{"compound": "calcite-type FeBO3", "space_group": "R-3c", "method": "r2SCAN+rVV10", "largest site-resolved magnetic moment [Bohr magnetons]": 3.93, "magnetisation μ0M [T]": 0.00, "energy of the lowest non-ferromagnetic order relative to the ferromagnetic state [meV per magnetic atom]": -170, "experiment": "ordered moment 4.7 μB (for Fe, 77 K), saturation magnetisation 0.0115 T (300 K)"}
{"compound": "IrCo3Y2", "space_group": "R-3m, No. 166", "method": "DFT-r2SCAN", "ΔHf [eV atom⁻¹]": -0.36}
{"compound": "As2O3", "space_group": "Cc", "method": "r2SCAN+rVV10", "calculated Eg^dir [eV]": 4.47, "experiment": "As2O3 (monoclinic, P21/c): band gap 4.0 eV"}
{"compound": "Mo2VC3", "space_group": "P6_3/mmc, No. 194", "method": "DFT-PBE", "ΔHf [eV atom⁻¹]": -0.13}